| Formula | Space group | System | Theory | Substitution energy E_sub [eV] |
|---|---|---|---|---|
| AgCu6 | I4/mmm | Au substituting for Ag, 1 in 5 | r²SCAN | -0.3 |